Calculated properties

rhombohedral NaAl(CO$_3$)$_2$ [R$\bar{3}$] by r2SCAN meta-GGA → energy of formation -2.09 eV per atom
tetragonal Sr$_2$HfZn [P4/mmm] by r2SCAN meta-GGA → energy of formation -0.11 eV per atom
Ta2RuAu [P4/nmm] by r2SCAN meta-GGA → energy of formation -0.24 eV per atom
HfO(C2O4) [I-4m2] by r2SCAN+rVV10 → energy of formation -1.84 eV per atom